r²SCAN run on Sc6WO12 [R-3], at 600 K finished: third-order force as a percentage of the second-order force for classical thermal displacements = 21, % of heat-carrying phonon scattering from 4ph processes = 14, Wigner coherence term as a percentage of total κ_L = 34
r²SCAN run on double perovskite YSr₂SbO₆, temp. 600 K finished: third-order force as a percentage of the second-order force for classical thermal displacements = 20, % of heat-carrying phonon scattering from 4ph processes = 16, Wigner coherence term as a percentage of total κ_L = 29
r²SCAN run on PdSmKO₃ [C2/m, #12], temp. 300 K finished: third-order force as a percentage of the second-order force for classical thermal displacements = 18, % of heat-carrying phonon scattering from 4ph processes = 8, Wigner coherence term as a percentage of total κ_L = 7
r²SCAN run on 6H-barium ruthenium trioxide [P6₃/mmc, #194], temp. 300 K finished: third-order force as a percentage of the second-order force for classical thermal displacements = 18, % of heat-carrying phonon scattering from 4ph processes = 14, Wigner coherence term as a percentage of total κ_L = 17
r2SCAN+rVV10 run on BaS₃ (barium trisulfide) [P2₁2₁2, #18], temp. 300 K finished: third-order force as a percentage of the second-order force for classical thermal displacements = 24, % of heat-carrying phonon scattering from 4ph processes = 13, Wigner coherence term as a percentage of total κ_L = 17
r²SCAN run on Y₃O₄Cl [Cmcm, #63], temp. 600 K finished: third-order force as a percentage of the second-order force for classical thermal displacements = 20, % of heat-carrying phonon scattering from 4ph processes = 20, Wigner coherence term as a percentage of total κ_L = 20
r2SCAN+rVV10 run on SnIn₄Se₈ [R3m, #160], temp. 600 K finished: third-order force as a percentage of the second-order force for classical thermal displacements = 28, % of heat-carrying phonon scattering from 4ph processes = 18, Wigner coherence term as a percentage of total κ_L = 23
r²SCAN run on α-PbO2-type tin(IV) oxide [Pbcn, #60], temp. 600 K finished: third-order force as a percentage of the second-order force for classical thermal displacements = 18, % of heat-carrying phonon scattering from 4ph processes = 5, Wigner coherence term as a percentage of total κ_L = 3
r²SCAN run on SnIn₂SiP₄ [Fmm2, #42], temp. 300 K finished: third-order force as a percentage of the second-order force for classical thermal displacements = 19, % of heat-carrying phonon scattering from 4ph processes = 8, Wigner coherence term as a percentage of total κ_L = 1
r²SCAN run on Li2Nb2SeS3 [P3m1], at 600 K finished: third-order force as a percentage of the second-order force for classical thermal displacements = 20, % of heat-carrying phonon scattering from 4ph processes = 12, Wigner coherence term as a percentage of total κ_L = 5
r2SCAN+U run on aeschynite-type WCrYO₆, temp. 600 K finished: third-order force as a percentage of the second-order force for classical thermal displacements = 19, % of heat-carrying phonon scattering from 4ph processes = 5, Wigner coherence term as a percentage of total κ_L = 16
r²SCAN run on GaMnNd₃S₇ [P6₃, #173], temp. 300 K finished: third-order force as a percentage of the second-order force for classical thermal displacements = 18, % of heat-carrying phonon scattering from 4ph processes = 4, Wigner coherence term as a percentage of total κ_L = 12
r²SCAN run on Li₃TaO₄ (trilithium tantalate) [C2/m, #12], temp. 300 K finished: third-order force as a percentage of the second-order force for classical thermal displacements = 16, % of heat-carrying phonon scattering from 4ph processes = 11, Wigner coherence term as a percentage of total κ_L = 10
r2SCAN+U run on Pt₂NiMgO₆ [Cmmm, #65], temp. 600 K finished: third-order force as a percentage of the second-order force for classical thermal displacements = 17, % of heat-carrying phonon scattering from 4ph processes = 16, Wigner coherence term as a percentage of total κ_L = 3
r2SCAN+rVV10 run on V₂O₅ (divanadium pentoxide) [C2/m, #12], temp. 600 K finished: third-order force as a percentage of the second-order force for classical thermal displacements = 22, % of heat-carrying phonon scattering from 4ph processes = 20, Wigner coherence term as a percentage of total κ_L = 15
r²SCAN run on Bi₂Ag₄O₅ [Pnna, #52], temp. 300 K finished: third-order force as a percentage of the second-order force for classical thermal displacements = 21, % of heat-carrying phonon scattering from 4ph processes = 17, Wigner coherence term as a percentage of total κ_L = 43